{"compound": "(001)-oriented monoclinic HfO2 with an aminated surface of 3.8 NH2 bridges and 3.8 OH bridges per nm²", "system": "reaction O-H* + HfCl4 → O-HfCl3* + HCl at a full inhibitor layer of aniline (bound by aniline + NH2* → C6H6N* + NH3; 3.8 per nm²), less one molecule per cell,, 1.06 nm² periodic slab, gas held at 10 Pa", "method": "transition-state theory on rev-vdW-DF2//r²SCAN+rVV10", "remark": "not checked against measurements; from a constrained structure, not a true saddle; the products lie above the transition state; the slab has a lower form; with estimated vibrations", "log10 of the net rate per site in s⁻¹, ignoring competing reactions (150 °C)": 2.4, "log10 of the net rate per site in s⁻¹, ignoring competing reactions (250 °C)": 3.9, "log10 of the net rate per site in s⁻¹, ignoring competing reactions (350 °C)": 3.7}
{"compound": "amorphous SiO2 with a methylated surface, used as a model of SiOCH, having 2.8 Si-CH3 and 1.4 OH per square nanometer", "system": "trihydrido(trimethylamine)aluminium adsorbed on a full inhibitor layer of (dimethylamino)trimethylsilane (bound by SiMe3(NMe2) + H* → SiC3H9* + C2H7N; 0.7 per nm²), in-plane cell area 1.45 nm²", "method": "r²SCAN+rVV10", "remark": "not checked against measurements; one patch of a glass that a learned potential made; the slab may have a lower form", "molecular adsorption energy (negative if bound) [eV]": -0.53}
{"compound": "W (110), bare", "system": "reaction MoOCl4 → MoOCl3* + Cl* at a full inhibitor layer of butanethiol (bound by BuSH → C4H9S* + ½ H2; 6.1 per nm²), in-plane cell area 1.48 nm²", "method": "rev-vdW-DF2//r²SCAN+rVV10", "remark": "not checked against measurements; the inhibitors move aside, over an unknown barrier; the top may be a constrained point on the way into the layer", "transition-state energy (relative to the separated reactants) [eV]": 1.19}
{"compound": "Cu (111), bare", "system": "reaction [C6H5O]* + HfCl4 → Cl* + [C6H5O]HfCl3 at a full inhibitor layer of phenol (bound by phenol → C6H5O* + ½ H2; 4.7 per nm²), 1.48 nm² periodic slab, gas held at 10 Pa", "method": "transition-state theory on optB88-vdW//r²SCAN+rVV10", "remark": "not checked against measurements; a lower path may exist; from a constrained structure, not a true saddle; the top may be a constrained point on the way into the layer; with estimated vibrations", "log10 of the net rate per site in s⁻¹, ignoring competing reactions (150 °C)": -6.2, "log10 of the net rate per site in s⁻¹, ignoring competing reactions (250 °C)": -4.9, "log10 of the net rate per site in s⁻¹, ignoring competing reactions (350 °C)": -4.0}
{"compound": "amorphous Si3N4 with 4.3 NH2 and 4.3 NH per nm²", "system": "reaction [C2H4S2]H* + Ru(EtCp)2 → [C2H4S2]Ru(EtCp)* + EtCpH (Ru(EtCp)2 = bis(ethylcyclopentadienyl)ruthenium) at a full inhibitor layer of 1,2-ethanedithiol (bound by ethanedithiol + NH2* → C2H5S2* + NH3; 3.4 per nm²), 1.16 nm² cell", "method": "r²SCAN+rVV10", "remark": "one patch of a glass that a learned potential made; the reference layer relaxed to a lower form; the slab has a lower form", "reacting H-C distance at the transition state [Å]": 1.45, "reacting Ru-S distance at the transition state [Å]": 2.37, "reacting S-H distance at the transition state [Å]": 1.60, "reacting Ru-C distance at the transition state (shortest of 5) [Å]": 2.28, "reacting Ru-C distance at the transition state (longest of 5) [Å]": 3.25}
{"compound": "clean (100)-oriented TiN surface", "system": "tricarbonyl(trimethylenemethane)ruthenium adsorbed on a full inhibitor layer of 2,2,6,6-tetramethyl-3,5-heptanedione (enol) (bound by Hthd → C11H19O2* + ½ H2; 1.7 per nm²), less one molecule per cell,, in-plane cell area 1.78 nm²", "method": "transition-state theory on rev-vdW-DF2//r²SCAN+rVV10", "remark": "not checked against measurements; its electronic state is in doubt; with estimated vibrations", "Arrhenius activation energy of molecular desorption (250 °C) [eV]": 0.99, "log10 of the rate constant of molecular desorption in s⁻¹ (150 °C)": 7.9, "log10 of the rate constant of molecular desorption in s⁻¹ (250 °C)": 10.2, "log10 of the rate constant of molecular desorption in s⁻¹ (350 °C)": 11.7}
{"compound": "Ru (0001), bare", "system": "reaction HfCp2Me2 → Hf(C5H5)Me2* + C5H5* (HfCp2Me2 = bis(cyclopentadienyl)dimethylhafnium) at a full inhibitor layer of acetic acid (bound by AcOH → C2H3O2* + ½ H2; 7.6 per nm²), less one molecule per cell,, 1.57 nm² periodic slab, gas held at 10 Pa", "method": "transition-state theory on r²SCAN+rVV10", "remark": "not checked against measurements; a surface atom is drawn up, over an unknown barrier; from a constrained structure, not a true saddle; the final products' energy is unknown; with estimated vibrations", "log10 of the net rate per site in s⁻¹, ignoring competing reactions (150 °C)": -71.1, "log10 of the net rate per site in s⁻¹, ignoring competing reactions (250 °C)": -58.2, "log10 of the net rate per site in s⁻¹, ignoring competing reactions (350 °C)": -49.4}
{"compound": "Si(100)-(2×1), with one H on each dimer atom, carrying the product of RuO4 → RuO3* + O* (with further changes of bonds, opening one of the surface's Si-Si bonds, with one of its O inserted into a bond of the surface)", "system": "reaction RuO(μ-O)2* + H2 → RuH(OH)(μ-O)2*, 1.18 nm² cell", "method": "optB88-vdW//r²SCAN+rVV10", "remark": "not checked against measurements; other bonds change too; the precursor's own reaction is doubtful; the reference surface relaxed to a lower form; the surface rearranged as it relaxed", "reaction energy (from the separated reactants to the adsorbed products) [eV]": -1.08}